{"compound": "AuGaS₂", "space_group": "I-42d", "system": "at the lattice parameters of AgGaS₂", "method": "rSCAN", "calculated E_gap [eV]": 0.33}